DFT results

[r2SCAN+rVV10] SiO2(101) (α-cristobalite, 4.9 single silanols/nm²), band of the O-H stretch of OH bonded to Si (one mode per cell) at the reacting site before the step O-SiMe3* + MgCp2 → O-Mg(C5H5)* + Si(C5H5)Me3 (earlier: SiMe3(NMe2) binds at O-H and loses NMe2 as HNMe2), simulation cell of 1.6 nm² (remark: such values missed their lab check in r2SCAN+rVV10): harmonic normal-mode frequency = 3783 cm^-1, band position with Morse anharmonic correction = 3594 cm^-1, harmonic band position after H → D exchange = 2755 cm^-1